With rev-vdW-DF2, we obtain for the bond scission of adsorbed (CH3)3CN that gives CH3C(CH2)(CH3)N* and H* on molybdenum (321) (remark: this method missed its lab check) an E_a from the adsorbed reactant of 0.80 eV.
Calculations on B–N bond cleavage in adsorbed BN on Ir(211), leaving B* and N* with rev-vdW-DF2 (remark: this method missed its lab check; the barrier may be too low, as DFT didn't follow the whole path) yield an E_a from the adsorbed reactant of 1.28 eV.
Calculations on the reaction cyclo[C(CH2CH3)CH2CH2CHCH]* → EtCpH* + H* on Si-terminated NiSi2(111) (EtCpH: 1-ethylcyclopentadiene) with RPBE//rev-vdW-DF2 (remark: the barrier may be too low, as DFT didn't follow the whole path) yield an E_a from the adsorbed reactant of 1.36 eV.
Calculations on the reaction Ti(CH2)* → Ti* + CH2* on Si-terminated C54-TiSi2(111) with optB88-vdW//rev-vdW-DF2 (remark: the same calculation in rev-vdW-DF2 missed its lab check; the saddle has no imaginary mode on a rigid slab) yield an E_a from the adsorbed reactant of 0.78 eV.
Calculations on the reaction CF2C(O)CC(CF3)O* → CC(CF3)O* + CF2CO* on Rh(211) with RPBE//rev-vdW-DF2 yield an E_a from the adsorbed reactant of 1.06 eV.
With rev-vdW-DF2, we obtain for the reaction Zr(N(CH3)2)2(Cp)* → Zr(N(CH3)2)(Cp)* + N(CH3)2* on Si-terminated ZrSi2(021) (axes c < a < b) (remark: this method missed its lab check; the barrier may be far too high, as the path may not begin at the reactant's lowest pose) an E_a from the adsorbed reactant of 0.30 eV.
With r2SCAN+rVV10//rev-vdW-DF2, we obtain for the dissociation of adsorbed MoO(NH2) into adsorbed MoO(NH) and H on Mo/N-terminated β-Mo2N(001) (remark: the same calculation in rev-vdW-DF2 missed its lab check; the program warned about an electronic state) an E_a from the adsorbed reactant of 1.22 eV.
With rev-vdW-DF2, we obtain for the bond scission of adsorbed CH3O that gives HCHO* and H* on nickel (111) (remark: this method missed its lab check) an E_a from the adsorbed reactant of 0.88 eV.
With r2SCAN+rVV10//rev-vdW-DF2, we obtain for the elementary step SiIN(C(CH3)(NCH3))(CH3)* → I* + SiN(C(CH3)(NCH3))(CH3)* over Si-terminated RhSi(011) (structure type MnP, b < a < c setting) (remark: the same calculation in rev-vdW-DF2 missed its lab check) an E_a from the adsorbed reactant of 0.29 eV.
With rev-vdW-DF2, we obtain for the TaN(10-11) surface reaction HCO* → CO* + H* (ε phase, N-terminated slab) (remark: this method missed its lab check; the saddle has no imaginary mode on a rigid slab; the barrier may be too low, as DFT didn't follow the whole path) an E_a from the adsorbed reactant of 1.45 eV.
With rev-vdW-DF2, we obtain for the bond scission of adsorbed CH2N that gives CH2* and N* on ruthenium (10-15) (remark: this method missed its lab check) an E_a from the adsorbed reactant of 0.89 eV.
With optB88-vdW//rev-vdW-DF2, we obtain for the reaction CO* → C* + O* on Al/Ni-terminated NiAl(110) precovered with 4.3 CO per nm² (lateral cell area: 0.94 nm²) (remark: the same calculation in rev-vdW-DF2 missed its lab check on clean surfaces' barriers) an E_a from the adsorbed reactant of 1.63 eV, an activation energy of the reverse reaction from the separately adsorbed products of 2.12 eV, a TS energy vs. gas-phase reactant of 0.42 eV and a transition-state energy relative to that on the clean surface, both referenced to the gas phase of 0.12 eV.